Compound  System  Functional  Longest distance from Mg to its first shell of neighbours [Å]  Mean transverse strain [%]
HT-clinoenstatite MgSiO3  -1% [010] uniaxial strain  DFT-PBEsol  2.271  0.277